Simulation summary

Formula; Symmetry; System; Functional; Remark; Result
4H-SiC; -; nearest-neighbor Si_{C}–S_{C} pair, 4H polytype, charge +2, C1 symmetry, local vibrational mode: the highest of 3, in a phonon gap; PBEsol at r2SCAN's lattice; its lab check passed, but had no case like this; harmonic wavenumber 671 cm-1
the gas-phase reaction Ru(EtCp)(dmpd) + Si(NH2)4 → Ru(EtCp)(NH2) + Si(NH2)3(CH(C(CH2)(CH3))2); -; "second reactant: a molecular model of an amino group; surface modeled: silicon nitride; dmpd: 2,4-dimethylpentadienyl"; ωB97X-D3(BJ); another of the model's groups binds in the highest saddle, which may lie too low; "transition-state entropy at 298 K and 1 bar (relative to the separated reactants, singlet path, step 2 of 2) -199.0 J/(mol K); zero-point contribution to the transition-state enthalpy (relative to the separated reactants, singlet path, step 2 of 2) 8.0 kJ/mol"
regular Ge-Ge bond with added 2 H near the interface of GeO2 on Ge(001) (model 2); -; 0.0 Å into the Ge from interface 1; r2SCAN meta-GGA; "one site in one model; one charge is only metastable; the passivant doesn't stay bonded at the defect; the defect moves or rebonds away from this site; the same calculation in HSE06 missed its lab check"; "transition level above valence band of Ge (+2/+1) -0.05 eV; transition level above valence band of Ge (+2/0) -0.24 eV; transition level above valence band of Ge (+1/0) -0.43 eV"
diamond cubic Si; Fd-3m; C_{i} defect, net spin 1 μB at charge +1 and 0 μB at charge 0; HSE06 + one-dimensional multiphonon theory; "other routes probably dominate; such values missed their lab check badly, and real capture can be far faster"; "direct multiphonon capture cross-section at 300 K (electron capture at charge +1) 2.1e-23 cm²; direct multiphonon capture cross-section at 450 K (electron capture at charge +1) 5.8e-22 cm²; direct multiphonon capture coefficient at 300 K (electron capture at charge +1) 4.3e-16 cm³/s; activation energy of the capture cross-section near 300 K (electron capture at charge +1) 0.19 eV; direct multiphonon capture cross-section at 300 K (hole capture at charge 0) 6.6e-16 cm²; direct multiphonon capture cross-section at 150 K (hole capture at charge 0) 4.2e-16 cm²"
bilayer model 2 of a-SiO2 on top of a-InGaZnO4; -; "O vacancy with added H (charge +3; 0.3 Å into the amorphous InGaZnO4 from the interface; nearest its centre are H at 0.0 Å, O at 1.0 Å and Zn at 2.5 Å) in a stack"; PBEsol on HSE06 geometries; "atoms' shifts narrowly missed their lab check; one small model of the interface; includes a wider rearrangement of the stack; atoms move off their sites; the passivant doesn't stay bonded at the defect"; "initial-state In 3d binding-energy shift caused by the defect (one atom 3.0 Å from the defect's centre) 1.36 eV; initial-state O 1s binding-energy shift caused by the defect (one atom 3.1 Å from the defect's centre) 1.00 eV; initial-state O 1s binding-energy shift caused by the defect (one atom 3.2 Å from the defect's centre) 1.08 eV; initial-state Si 2p binding-energy shift caused by the defect (one atom 3.3 Å from the defect's centre, the lower in value of 2 sorts there) 0.82 eV; initial-state Si 2p binding-energy shift caused by the defect (one atom 3.3 Å from the defect's centre, the higher in value of 2 sorts there) 1.32 eV; initial-state O 1s binding-energy shift caused by the defect (one atom 3.4 Å from the defect's centre) 1.09 eV"
rutile SnO2; P42/mnm; Sc_{Sn} defect, in its lowest form at each charge; DD-r2SCAN; "the supercell may bias an open shell's anisotropy; not checked against measurements"; "slope of the formation energy with tensile biaxial strain in the (001) plane (charge +1, Fermi level at the valence band top) -77 meV/%; slope of the formation energy with tensile strain under uniaxial stress along [100] (charge +1, Fermi level at the valence band top) -15 meV/%"
Y/W co-doped tetragonal HfO2 (P42/nmc) with 12.5% Y and 6.25% W on the cation sites; -; stress-free, one quasi-random Hf26Y4W2O64 cell; r2SCAN meta-GGA; "not checked against measurements; the tetragonal cell is distorted, and is tetragonal only on average"; "shortest edge of the pseudocubic cell 5.089 Å; middle edge of the pseudocubic cell 5.123 Å; longest edge of the pseudocubic cell 5.216 Å"
monoclinic HfO2; P21/c; nearest-neighbor N_{O}–Ca_{Hf} pair, charge +1, spin 1, on the O site with 3 Hf at a mean 2.08 Å, about C1 symmetry, nucleus: Hf with 6 O at 2.04 to 2.20 Å and 1 N at 2.30 Å, 2.3 Å from the atom with the most spin; DD-PBE0 on HSE06 geometries; the isotropic part lacks core polarization; "isotropic ¹⁷⁷Hf hyperfine coupling a 12.2 MHz; axial ¹⁷⁷Hf hyperfine coupling b (A∥ = a + 2b) 3.55 MHz"
Pca2₁ Hf0.5Zr0.5O2 with 3.12% Ba on cation sites, compensated by vacancies on 1.56% of O sites; -; (001) film at +2% biaxial strain, one quasi-random Zr16Hf15BaO63 cell, uniform polarization reversal with oxygen crossing the cation planes, through Pbcm; HSE06 on r2SCAN+rVV10 geometries; not checked against measurements; switching barrier 186.0 meV per formula unit
a-InGaZnO (In:Ga:Zn = 3:2:1); -; "O atom (neighbours In at 2.16 Å (which has 5 O), In at 2.17 Å (6 O), In at 2.28 Å (4 O), In at 2.59 Å (5 O); 3.4 Å from the defect) at an O vacancy (charge 0; the missing O was bonded to 2 In and 2 Ga; nearest metals In at 2.1 Å, In at 2.1 Å, Ga at 2.1 Å, Ga at 2.4 Å and In at 3.5 Å)"; r2SCAN with half a core hole; "such values missed their lab check; a learned potential made the glass"; "shift of the onset of the O K-edge absorption (relative to the same atom without the defect) -0.86 eV; shift of the centroid of the O K-edge absorption (relative to the same atom without the defect) -0.09 eV"
clean Ru(0001); -; band of the C-C stretch of CH3 bonded to C (one mode per cell) at the reacting site before the step Et* + H* → C2H6 (earlier: C2H6 dissociates at a bond to H), 1.0 nm² cell; rev-vdW-DF2; -; mean length of the stretching bonds 1.540 Å
Al1 Ga1 Sb2; P-4m2; Mg_{Ga} defect, an ordered alloy, with the pure elements as reservoirs; HSE06 hybrid DFT; not checked against measurements; "formation energy with Fermi level in mid gap 0.06 eV; most stable charge with Fermi level in mid gap -1 e; formation energy with Fermi level at valence band top (charge -1) 0.60 eV"
Ge–O bond cleavage in GeH(SiH3)2-OH (a cluster model of SiGe) by HF in aqueous solution; -; 3 further explicit waters, etchant at 1 mol/L, an alternative to the lowest path found, direct path with no adduct; r2SCAN-D4/SMD//B3LYP-D4; this method missed its lab check; Gibbs energy barrier at 25 °C (largest rise from the reactants or any minimum reached first) 55.3 kJ/mol
N5 Ta4; I4/m; C bound to the Ta vacancy, C next to 1 N, host N displaced off the lattice sites; r2SCAN meta-GGA; -; "shortest C-N distance 1.25 Å; distance of C from the nearest ideal N site (a vacated one) 0.34 Å; distance of C from the nearest vacated Ta site 2.4 Å"
Al3 Zr1; I4/mmm; randomly located carbon interstitial defects (C_i), D023 structure, 5.8 per 100 lattice sites; r2SCAN on PBEsol geometries; -; density of states at the Fermi level 0.34 states/(eV atom)
O dangling bond (backed by one Si) with F in place of the O near the interface of SiO2 on Si(110); -; 5.8 Å into the amorphous SiO2 from interface 1; HSE06 hybrid DFT; one site in one model; "net spin moment (charge state 0) 0.00 μB; length of the F atom's shortest bond, to Si (charge state 0) 1.576 Å; intrinsic atomic orbital (IAO) charge of the F atom (charge state 0) -0.54 e"
bare MgO(100); -; "C atom (bonded to 3 H and Al; one of 2 alike) of intact adsorbed AlMe2(OiPr), coverage 0.71 per nm²"; r2SCAN ΔSCF on r2SCAN+rVV10 geometries; its lab check passed, but had no case like this; core-level C 1s binding energy (from the vacuum level of the adsorbate-free surface, calibrated to one measured line) 287.97 eV
reaction Ir(C2H4)2(Cp)* + H* → Ir(C2H4)2* + CpH* on Ir(211) precovered with 5.5 H per nm²; -; 1.82 nm² cell; harmonic transition-state theory on r2SCAN+rVV10//rev-vdW-DF2; "the same calculation in rev-vdW-DF2 missed its lab check on clean surfaces' barriers; an adsorbate's ring lies on the surface, and has nearly left its metal; an earlier saddle may be higher; may be too fast, as any rise to the separated fragments isn't counted"; "log10 of the forward rate constant in s⁻¹ (200 °C, per site at unit coverages) 4.8; log10 of the forward rate constant in s⁻¹ (300 °C, per site at unit coverages) 6.2; log10 of the forward rate constant in s⁻¹ (400 °C, per site at unit coverages) 7.2"
(0001)-oriented β-Si3N4 with surface concentrations of 6.0 × 10¹⁴ OH/cm² and 6.0 × 10¹⁴ NH/cm²; -; "C atom (bonded to H, 2 C and Mg; one of 10 alike) of intact adsorbed MgCp2, coverage 0.67 per nm²"; r2SCAN+rVV10; the surface is metastable, as it has a lower form; "bond length C-H 1.08 Å; bond length C-C 1.42 Å; bond length C-Mg 2.40 Å; height above the adsorbate-free surface's top heavy atom 2.2 Å"
product complex of the gas-phase protolysis Nb((CH3)3CN)(N(CH3)2)3 + N2H4 → Nb((CH3)3CN)(N(CH3)2)2(NH2NH) + HN(CH3)2; -; singlet; ωB97X-D3(BJ); -; "H-N distance (bond that the reaction forms) 1.01 Å; H-N Mayer bond order (bond that the reaction forms) 0.94"
BaF2 in its bulk form; Fm-3m; etch reaction BaF2(s) + 2 CH4(g) → Ba(CH3)2(g) + 2 HF(g); RPBE//r2SCAN+rVV10; only r2SCAN+rVV10 has a lab check's verdict; overall reaction energy per atom removed 8.40 eV
B1-phase GaN with Zn occupying 4.17% and Sn occupying 4.17% of cation sites; -; stress-free, one quasi-random Ga44Zn2Sn2N48 cell; r2SCAN meta-GGA; the same calculation in HSE06 missed its lab check; calculated band gap (counting any defect levels) 0.84 eV
amorphous Nb2O5; -; reaction Nb-O + NH3 → Nb-NH2 + H-O of one molecule with one Nb-O bond, at one 2 Å bond picked as typical, with the attacked Nb bonded to 6 O, and the leaving O to 2 Nb at an angle of 148° to the bond; rev-vdW-DF2 on r2SCAN+rVV10 geometries; "not checked against measurements; a learned potential made the glass; other bonds change too; the search is unsure in glasses with a metal"; energy of the molecule beside the bond before it reacts (relative to the free gas and the empty glass) -0.81 eV
diamond (C); -; Pd_{C} defect, charge +1, spin 1/2, about C3v symmetry, nucleus: C with 3 C at 1.49 Å and 1 Pd at 1.86 Å, with the most spin; DD-PBE0 on HSE06 geometries; -; "isotropic ¹³C hyperfine coupling a 58.8 MHz; axial ¹³C hyperfine coupling b (A∥ = a + 2b) 53.7 MHz; net spin on the atom (in its Voronoi cell) 0.420 electrons"
Ir1 Si1; Pnma; solute Ca atoms, rich limits set by the pure elements or spontaneous vacancies, ignoring other compounds; r2SCAN meta-GGA; "this method missed its lab check; may not be converged with the cell's size; this route is in doubt"; "equilibrium activation energy of diffusion by Si vacancies, from its most stable site (Ir-rich) 2.44 eV; equilibrium activation energy of diffusion by Si vacancies, from its most stable site (Si-rich) 6.19 eV"
copper adatom on vanadium (110); -; -; DFT (PBEsol); the same calculation in r2SCAN+rVV10 missed its lab check on metal adatoms; adsorption energy from the free atom (negative if bound) -3.872 eV
the aqueous cleavage of the Si-O bond of Si(CH3)(OH)2-OSiH3 (a cluster model of a low-k organosilicate) by water; -; 2 further explicit waters, in pure water, associative path; DLPNO-CCSD(T)/CBS//B3LYP-D4 plus ωB97M-V/SMD solvation; this method missed its lab check; "Gibbs energy of the reactant complex relative to the separated reactants (25 °C) 18.8 kJ/mol; Gibbs energy of the first transition state relative to the separated reactants (Si-O forms and 2 H transfers, 25 °C) 123.1 kJ/mol; Gibbs energy of the first intermediate relative to the separated reactants (adduct, 25 °C) 121.5 kJ/mol; Gibbs energy of the second intermediate relative to the separated reactants (adduct, 25 °C) 61.4 kJ/mol; Gibbs energy of the third transition state relative to the separated reactants (Si-O breaks and 3 H transfers, 25 °C) 128.1 kJ/mol; Gibbs energy of the product complex relative to the separated reactants (25 °C) 32.6 kJ/mol"
reaction Ti(N(CH3)2)4* → Ti(CH3NCH2)(N(CH3)2)3* + H* on Si-terminated C54-TiSi2(111) precovered with 7.7 CH3 per nm²; -; 1.82 nm² cell; rev-vdW-DF2; the surface itself rearranges; "C-H distance in the transition state (breaking bond) 2.06 Å; magnitude of the transition state's imaginary frequency (rigid slab) 82 cm-1; net Bader charge on the adsorbate in the transition state -0.09 e; zero-point correction to the forward barrier -0.12 eV"
complex of added hydrogen and a trivalent carbon center (back-bonded to three Si) near the interface in structural model 4 of SiO2-covered polar-face 4H-SiC; -; 0.9 Å into the 4H-SiC from interface 2, the C face, (000-1), of 4H-SiC against SiO2; r2SCAN meta-GGA; "one site in one model; a lower structure may be missing; the same calculation in HSE06 missed its lab check"; "binding energy (positive if bound) relative to interstitial H 7.2 Å into the 4H-SiC (Fermi level at the VBM of 4H-SiC) 3.06 eV; binding energy (positive if bound) relative to interstitial H 7.2 Å into the 4H-SiC (Fermi level at mid-gap of 4H-SiC) 4.36 eV; binding energy (positive if bound) relative to interstitial H 7.2 Å into the 4H-SiC (Fermi level at the CBM of 4H-SiC) 1.89 eV"
amorphous indium-gallium oxide (1:5 In:Ga); -; "In atom (bonded to 6 O; 3.95 Å from the defect) at an O vacancy holding one H (charge -1; as H on metal; the missing O was bonded to 1 In and 2 Ga; nearest metals Ga at 1.3 Å, Ga at 2.0 Å, In at 2.2 Å, Ga at 3.5 Å and Ga at 3.6 Å)"; LAK on r2SCAN geometries; "such values missed their lab check, which had only other elements; a learned potential made the glass; metals trap two of the electrons, and in HSE06 such forms are almost never as stable as charge +1"; quadrupole coupling C_Q of ¹¹⁵In 249 MHz
clean Ta-terminated θ-TaN(0001) surface with an adsorbed Nb_5 cluster; -; unreacted with the surface; r2SCAN+rVV10; "this method missed its lab check; the program warned about an electronic state; the slab's magnetism may be an artefact"; energy of the heaped or upright form less the flat-lying form 1.49 eV
layered hexagonal (held flat) AlN with Mg on 16.7% of the cation sites and Zr on 16.7% of the cation sites; -; clamped to the wurtzite phase's (0001) plane at +2% biaxial strain, one quasi-random Al32Mg8Zr8N48 cell; r2SCAN+rVV10; -; "mean Bader charge of Al 2.52 e; mean Bader charge of Mg 1.70 e; mean Bader charge of Zr 2.29 e; mean Bader charge of N -2.34 e"